DFT results

magnesium zinc chloride (Mg2ZnCl6) in #12, (001) in-plane biaxial strain of +2%, no out-of-plane cell relaxation by PBE+D3(BJ) => average distance from each atom to its closest neighbor 2.500 Å, shortest Cl–neighbor distance in the first coordination shell 2.492 Å, longest Cl bond length in the first coordination shell 2.520 Å
ThCr2Si2-type LaPd2As2 by r²SCAN (remark: without LO-TO splitting) => highest phonon wavenumber at q = 0 (without LO–TO splitting) 229 cm-1
AlInPAs in #160 by GGA-PBE => hole effective mass mh* harmonically averaged over directions 0.175 m0
ZrSnS3Se in #156 by PET-MAD-S 1.6 (machine-learned potential) (remark: doubtful: it includes the strain energy of another functional's geometry) => formation energy -1.09 eV/atom